{"formula": "Sn-doped InAlP2 (P-4m2, 6.25% of Al sites substituted, 6.8×10²⁰ cm⁻³)", "case": "ordered alloy, neutral dopants in a periodic supercell, undoped r2SCAN lattice parameters, without SOC", "xc": "HSE06 on r2SCAN geometries", "remark": "not checked against measurements", "undoped-host energy of the Γ–Z conduction valley 0.21 of the way from Γ toward Z, measured from the CBM [eV]": 0.135, "Δ energy of the conduction valley 0.21 of the way from Γ to Z above the CBM, doped vs. undoped [eV]": -0.031, "energy of the conduction valley at R relative to the band edge in the undoped host [eV]": 0.323, "doped-minus-undoped energy of the conduction valley at R relative to the conduction band edge [eV]": 0.018}
{"formula": "Cd-doped InAlP2 (P-4m2, 6.25% of In sites substituted, 6.8×10²⁰ cm⁻³)", "case": "ordered alloy, neutral dopants in a periodic supercell, undoped r2SCAN lattice parameters, without SOC", "xc": "LAK on r2SCAN geometries", "remark": "not checked against measurements", "undoped-host energy of the Γ–Z conduction valley 0.21 of the way from Γ toward Z, measured from the CBM [eV]": 0.137, "Δ energy of the conduction valley 0.21 of the way from Γ to Z above the CBM, doped vs. undoped [eV]": 0.000, "energy of the conduction valley at R relative to the band edge in the undoped host [eV]": 0.323, "doped-minus-undoped energy of the conduction valley at R relative to the conduction band edge [eV]": 0.003}
{"formula": "Si_P-doped InAlP2 (P-4m2) at 3.12% site fraction, 6.8×10²⁰ Si/cm³", "case": "ordered alloy, neutral dopants in a periodic supercell, undoped r2SCAN lattice parameters, without SOC", "xc": "LAK on r2SCAN geometries", "remark": "not checked against measurements", "undoped-host energy of the Γ–Z conduction valley 0.21 of the way from Γ toward Z, measured from the CBM [eV]": 0.137, "Δ energy of the conduction valley 0.21 of the way from Γ to Z above the CBM, doped vs. undoped [eV]": -0.001, "energy of the conduction valley at R relative to the band edge in the undoped host [eV]": 0.323, "doped-minus-undoped energy of the conduction valley at R relative to the conduction band edge [eV]": 0.000}
{"formula": "Mg-doped InAlP2 (P-4m2, 6.25% of Al sites substituted, 6.8×10²⁰ cm⁻³)", "case": "ordered alloy, neutral dopants in a periodic supercell, undoped r2SCAN lattice parameters, without SOC", "xc": "r²SCAN", "remark": "not checked against measurements", "undoped-host energy of the Γ–Z conduction valley 0.21 of the way from Γ toward Z, measured from the CBM [eV]": 0.133, "Δ energy of the conduction valley 0.21 of the way from Γ to Z above the CBM, doped vs. undoped [eV]": 0.001, "energy of the conduction valley at R relative to the band edge in the undoped host [eV]": 0.264, "doped-minus-undoped energy of the conduction valley at R relative to the conduction band edge [eV]": -0.017}
{"formula": "Ge_P-doped InAlP2 (P-4m2) at 3.12% site fraction, 6.8×10²⁰ Ge/cm³", "case": "ordered alloy, neutral dopants in a periodic supercell, undoped r2SCAN lattice parameters, without SOC", "xc": "TASK on r2SCAN geometries", "remark": "not checked against measurements", "undoped-host energy of the Γ–Z conduction valley 0.21 of the way from Γ toward Z, measured from the CBM [eV]": 0.113, "Δ energy of the conduction valley 0.21 of the way from Γ to Z above the CBM, doped vs. undoped [eV]": 0.001, "energy of the conduction valley at R relative to the band edge in the undoped host [eV]": 0.117, "doped-minus-undoped energy of the conduction valley at R relative to the conduction band edge [eV]": 0.006}